At the r2SCAN+rVV10 level, the reaction MoO2Br2 → MoO2Br* + Br* (with one of the surface's OH pulled off it and onto the Mo) on Cu<sub>2</sub>O(100) with 5.6 bridging OH/nm² (model of native copper oxide) (surface cell area 1.43 nm²) (remark: this method missed its lab check on barriers) shows a transition-state energy (relative to the separated reactants) of -1.04 eV.
According to DFT (r2SCAN), off-center C_Al in Al<sub>3</sub>Ru<sub>2</sub> [I4/mmm] (Al 2a site) (remark: not checked against measurements) has a formation energy relative to that of C's most stable site (extreme Ru-rich limit, where a native defect costs no energy) of 1.83 eV, a formation energy relative to that of C's most stable site (extreme Al-rich limit, where a native defect costs no energy) of 2.65 eV and a formation energy relative to that of C's most stable site (chemical potentials midway between their two extremes) of 1.94 eV.